Computed values

At the PBE0-D3(BJ)/SMD//B3LYP-D4 level, the Sc-O bond-breaking step in the wet etch of Sc(OH)2(H2O)-OSi(OH)3 (cluster model of Sc silicate) by aqueous HF with H3O⁺ (with 3 extra waters treated explicitly, 1 mol L⁻¹ preassembled etchant, metal first coordinates the incoming group) (remark: this method missed its lab check; includes the metal's uptake of water; the metal may hold too few waters; forms with a further bridge, which can be much lower, were left out) shows a Gibbs free energy of the product complex relative to the separated reactants at 25 °C of -112.8 kJ mol⁻¹. According to r2SCAN-D4/SMD//B3LYP-D4, the cleavage of the Si–Si bond in the Si cluster model SiH(SiH3)2-SiH3 by aqueous OH⁻ (2 extra explicit H2O, [etchant] = 1 M, associative pathway) (remark: this method missed its lab check) has a Gibbs free energy of the product complex relative to the separated reactants at 25 °C of -55.7 kJ mol⁻¹.